First-principles data

Crystal, Symmetry, System, Functional, Remark, Ionization energy [eV], experimental value
rhombohedral Cs4CdAsP, R3m, "(11-20) slab, 9.3 Å thick film", HSE06@PBE, -, 2.79, -
Ga2AlAs3, P3m1, "(11-20) surface, 4.1 Å film", DFT (LDA), -, 5.47, -
HfSn2S5Se, -, 2D sheet, DFT-PBE, -, 6.17, -
BN, -, sheet, DFT-HSE06, -, 6.56, -
cubic MgO, Fm-3m, "(0 0 1) slab, 8.4 Å thick film", DFT-r2SCAN, -, 5.45, MgO (Fm-3m): ionisation energy = 6.7 eV (MIES)
gray As, R-3m, "2D sheet, 2-layer", DFT (LDA), -, 4.11, -
rhombohedral ZnSnS2, R3m, "2D sheet, 1 monolayer", rev-vdW-DF2, doubtful, 6.20, -
tetragonal ordered Sn0.5Si0.5O2, P-42_1m, "(1 0 0) slab, 8.9 Å thick film", HSE06@PBE, -, 8.99, -
2H-AlN, -, "(10-10) slab, 13.5 Å thick film", SCAN, -, 5.88, "AlN (P63mc): ionisation energy = 9.5 eV (air-exposed epitaxial film, unchanged after sputter and anneal, synchrotron ARUPS)"
orthorhombic Pb2SnSe2Te, Imm2, "(1 0 0) slab, 8.7 Å thick film", vdW-DF-cx, -, 4.54, -
zinc-blende AlP, -, "(1 1 0) slab, 3.9 Å thick film", r²SCAN+rVV10, -, 6.30, -
wolframite-type MgWO4, P2/c, "(010) surface, 5.8 Å film", DFT-HSE06, -, 8.30, -
monoclinic ordered W0.5Mo0.5Te2, Cm, "2D sheet, 2-layer", DFT-HSE06, doubtful, 5.04, -
trigonal ordered In0.5Ga0.5P, P3m1, "(11-20) slab, 8.1 Å thick film", DFT-PBE, -, 5.43, -
AgAlSSe, Cc, "(010) surface, 4.1 Å film", DFT-HSE06, -, 6.78, -
Mo2S3Se, P21/m, "sheet, 3 layers", DFT-HSE06, doubtful, 5.44, -